{"compound": "triclinic C15H10Cl2N4O2", "space_group": "P-1", "method": "r2SCAN+rVV10", "splitting of the top two valence bands [eV]": 0.00}